## CaLa2Ru6P6 (Immm)
r²SCAN results
λ_dip (reflectance): 530 nm
reflectivity at the dip: 42 %

## ZnRh₃O₆ (Cmmm, #65)
r²SCAN results
λ_dip (reflectance): 610 nm
reflectivity at the dip: 20 %

## SrYAg₂ (P4/mmm, #123)
r²SCAN results
λ_dip (reflectance): 570 nm
reflectivity at the dip: 35 %

## LaScSe₂ (R3m, #160)
r²SCAN results
λ_dip (reflectance): 450 nm
reflectivity at the dip: 14 %